crystal  symmetry  system  functional  result
BaSrTa2O7  Immm, No. 71  neutral strontium-site vacancy, strontium-rich environment, lattice site 2d at (x, y, z) = (0.5, 0, 0.5)  r2SCAN  energy of formation with atoms fixed at their unrelaxed positions 10.69 eV
Nb21S8  I4/m, No. 87  neutral niobium-site vacancy, Wyckoff 2a, (x, y, z) = (0, 0, 0), Nb-rich chemical potentials  r2SCAN  energy of formation with atoms fixed at their unrelaxed positions 1.17 eV; Δμ_tot 0.0 μB
SnV4O12  C2  neutral O vacancy, site 4c at 0.17 0.68 0.46, O-rich  r2SCAN  energy of formation with atoms fixed at their unrelaxed positions 3.85 eV; Δμ_tot 2 μB
WSeS  P-6m2, No. 187  neutral selenium-site vacancy, Se-rich regime  r2SCAN+rVV10  energy of formation with atoms fixed at their unrelaxed positions 3.07 eV; Δμ_tot 0.0 μB
Ho3Pt2Ga9  Immm  neutral Pt vacancy, Pt-rich  r2SCAN  energy of formation with atoms fixed at their unrelaxed positions 2.60 eV; change in net magnetisation with 4f moments omitted 0.0 μB
Na5Tb4Si4O16F  I-4, No. 82  neutral fluorine-site vacancy, F-rich regime  r2SCAN  energy of formation with atoms fixed at their unrelaxed positions 6.77 eV; change in net magnetisation with 4f moments omitted 1 μB
ZnIn2Se4  I-4  neutral Se vacancy, Se-rich  r2SCAN+rVV10  energy of formation with atoms fixed at their unrelaxed positions 3.30 eV; Δμ_tot 0.0 μB
Pd7Se2  P21/c, No. 14  neutral palladium-site vacancy, 4e site (0.47, 0.6, 0.65), under Pd-rich conditions  r2SCAN  energy of formation with atoms fixed at their unrelaxed positions 0.48 eV; Δμ_tot 0.0 μB
α-SnS  Pnma  neutral S vacancy, S-rich  r2SCAN+rVV10  energy of formation with atoms fixed at their unrelaxed positions 2.77 eV; Δμ_tot 0.0 μB
Sr2Fe3O3Se2  Pbam  neutral Se vacancy, Se-rich  r2SCAN  energy of formation with atoms fixed at their unrelaxed positions 3.89 eV; Δμ_tot 0.0 μB
Sr3CaIrO6  R-3c, No. 167  neutral oxygen-site vacancy, O-rich regime  r2SCAN  energy of formation with atoms fixed at their unrelaxed positions 4.92 eV; Δμ_tot 0.0 μB
Gd3ONSe2  C2/m  neutral Se vacancy, site 4i at 0.21 0 0.15, Se-rich  r2SCAN  energy of formation with atoms fixed at their unrelaxed positions 4.73 eV; Δμ_tot 0.0 μB
SrSc2S4  Pnma, No. 62  neutral sulfur-site vacancy, Wyckoff position 4c at (0.38, 0.25, 0.53), S-rich limit  r2SCAN  energy of formation with atoms fixed at their unrelaxed positions 4.71 eV
Y4SiSe3  I4/mmm, No. 139  neutral selenium-site vacancy, 2b position, fractional coordinates (0, 0, 0.5), selenium-rich conditions  r2SCAN  energy of formation with atoms fixed at their unrelaxed positions 4.55 eV
ordered ZnSe0.875S0.125  F-43m, No. 216  neutral sulfur-site vacancy, S-rich regime  r2SCAN  energy of formation with atoms fixed at their unrelaxed positions 4.61 eV; Δμ_tot 0.0 μB
Ir3Ge7  Im-3m  neutral Ir vacancy, Ir-rich  r2SCAN  energy of formation with atoms fixed at their unrelaxed positions 3.87 eV; Δμ_tot 0.0 μB